DFT (r2SCAN) predicts that InSn4Sb (R-3m) has a V/N of 34.7 Å^3/atom. BEEF-vdW against the same mixture relaxed again predicts that LaWB4 (Cmmm) (compare: mixture) has a BEEF-vdW energy relative to the mixture of competing phases of 24 meV/atom. DFT (r2SCAN) gives the (210) facet of CaBiZnO2(AsO4) (Pnma) a surface energy σ of 0.83 J/m². hybrid DFT (HSE06) gives PbBi2O4 (P2) a theoretical band gap of 2.66 eV. DFT (r2SCAN) gives HfGeO4 (I41/a) a hole self-trapping energy of 0.50 eV and a STH level depth of 1.58 eV. DFT (r2SCAN) predicts that Ti2W(20-21) (P-3m1) has a work function φ of 3.51 eV. DFT-PBEsol predicts that Ta6NbVP8 (Pmm2) has a V/N of 15.2 Å^3/atom. r2SCAN+rVV10 gives SrCa2Sn2O7 (Cmc21) an E_f of -2.67 eV/atom. DFT (r2SCAN) gives LiBa2WO6 (Fm-3m) a V/N of 13.7 Å^3/atom. DFT (r2SCAN) predicts that Hf6Ni16Ge7(110) (Fm-3m) (spin polarisation off) has a surface energy σ of 2.05 J/m². r2SCAN+rVV10, averaged at 300 K predicts that Zn(OH)Cl (P63mc) has a direction-averaged hole mass of 2.85 m0. DFT (r2SCAN) gives Cs3Ga3Te2S4 (C2/c) a mass per unit volume of 3.86 g/cc and an atomization energy per atom of 3.34 eV/atom.